Within GGA-PBEsol, Rb4InHf3SbO12 (P3m1) is found to have a V/N of 14.2 Å3/atom.

Within r²SCAN, Ni2GaSi3 (Pn-3m) is found to have a V/N of 13.3 Å3/atom.

Sc2Se2S (Fddd) was studied in r²SCAN, where its V/N equals 23.2 Å3/atom.

Within r²SCAN+rVV10, Y4In2Se7 (C2/m) is found to have a V/N of 28.2 Å3/atom.

Hf5ZrS8 (Pm) was studied in r²SCAN, where its V/N equals 19.1 Å3/atom.

V2CH2 (P-3m1) was studied in r²SCAN, where its V/N equals 7.3 Å3/atom.

Ba3AgAu (Pnma) was studied in r²SCAN+rVV10, where its V/N equals 39.5 Å3/atom.

Within r²SCAN, Ta2W4Mo3 (P3m1) is found to have a V/N of 16.2 Å3/atom.

Within r²SCAN, Zn2P (P-3m1) is found to have a V/N of 18.4 Å3/atom.

Within r²SCAN+rVV10, Ra4P2S (I-42d) is found to have a V/N of 35.5 Å3/atom.

Within r²SCAN+D4, Lu4GeC2 (R-3m) is found to have a V/N of 19.4 Å3/atom.

Within r²SCAN, TaMo4C5 (P63/mmc) is found to have a V/N of 10.5 Å3/atom.